With r²SCAN, we obtain for La3P2S4Y3 [No. 8] a mean nearest-neighbour (NN) distance of yttrium for a coordination number of 6 of 2.837 angstrom and a mean nearest-neighbour (NN) distance of lanthanum for a coordination number of 6 of 2.935 angstrom.
With r²SCAN, we obtain for AuEr2Ru3Sn2 [No. 115] a formation energy of -0.46 eV/atom.
Calculations on neutral V_Mo (site 3 of 3) in C8CrMo3W4 [No. 38] (32-atom cell) with BLYP yield an electronic DOS in a window of about ±0.4 eV centered on the Fermi energy of 0.315 states/eV per atom.
With HSE, we obtain for a (10-10) thin film of AgHfZn (about 13 Å thick (on the ordered crystal's own axes)) a work function of 4.15 eV.